[DFT (r2SCAN)] In3ZnSr (I4mm, no. 107), (110)-oriented surface: surface energy = 0.70 J/m2
[r2SCAN+rVV10] ordered InSb0.25P0.75 (Amm2, no. 38), (124)-oriented surface: surface energy = 0.68 J/m2
[DFT (PBEsol)] Sn3InNb12 (Pmmm, no. 47), (112)-oriented surface: surface energy = 2.15 J/m2
[DFT (r2SCAN)] LaRu4B4 (P42/n), (310) surface: surface energy = 2.19 J/m2
[DFT (r2SCAN)] ScZrSn (P63/mmc), (10-10) surface: surface energy = 1.39 J/m2
[r2SCAN+rVV10] Pd4Lu3 (R-3, no. 148), (3-2-12)-oriented surface: surface energy = 1.59 J/m2
[DFT (r2SCAN)] V3C (Cmcm, no. 63), (130)-oriented surface: surface energy = 2.75 J/m2
[r2SCAN+rVV10] Zn2SnSiAs4 (I-4), (121) surface: surface energy = 0.90 J/m2
[DFT (r2SCAN)] Ir4Sc5Si10 (P4/mbm, no. 127), (110)-oriented surface, alternative slab cut: surface energy = 1.56 J/m2
[DFT (r2SCAN)] CuPd3La4 (Pmm2, no. 25), (001)-oriented surface: surface energy = 0.71 J/m2
[DFT (r2SCAN)] Cu5Pd5Sm2 (Pmmm, no. 47), (012)-oriented surface: surface energy = 1.59 J/m2
[DFT (r2SCAN)] Ti2Ge (Pnma, no. 62), (010)-oriented surface: surface energy = 2.00 J/m2
[DFT (r2SCAN)] Sc5Si2Te2 (Cmce, no. 64), (100)-oriented surface: surface energy = 0.41 J/m2
[DFT (r2SCAN)] Pb8Zr4Ti3GeO24 (I4mm), (001) surface (remark: may be polar): surface energy = 0.97 J/m2
[DFT (r2SCAN)] half-Heusler NiScSb (F-43m, no. 216), (210)-oriented surface, non-spin-polarized: surface energy = 1.62 J/m2
[r2SCAN+rVV10] Cd2Ge2As3P (C2), (001) surface: surface energy = 0.80 J/m2
[DFT (r2SCAN)] Ag5Se3 (P-1, no. 2), (010)-oriented surface: surface energy = 0.27 J/m2
[DFT (r2SCAN)] Ga2Ni2Ge (P-3m1, no. 164), (11-20)-oriented surface, non-spin-polarized: surface energy = 1.01 J/m2
[DFT (r2SCAN)] Na2ZnNbP3O12 (Cc, no. 9), (10-1)-oriented surface: surface energy = 0.67 J/m2
[DFT (r2SCAN)] Ta5Nb3 (P4/mmm), (111) surface: surface energy = 2.60 J/m2
[r2SCAN+rVV10] PbLa4Sb2 (I-42d, no. 122), (103)-oriented surface: surface energy = 1.00 J/m2
[DFT (r2SCAN)] cubic TaSrO3, (210)-oriented surface: surface energy = 1.16 J/m2
[DFT (r2SCAN)] PtCaSi (P2_1/c, no. 14), (20-1)-oriented surface: surface energy = 0.99 J/m2
[r2SCAN+rVV10] BiTeCl (P63mc), (10-13) surface: surface energy = 0.43 J/m2